Simulation summary

Ta3N5 (space group Cmcm), H on N's site, on the 8f site with 3 Ta neighbours at a mean 2.01 Å
functional: r2SCAN
H–Ta nearest-neighbour bond length for charge +2: 2.07 Å
Δr(H) from the lattice site, q = +2: 0.11 Å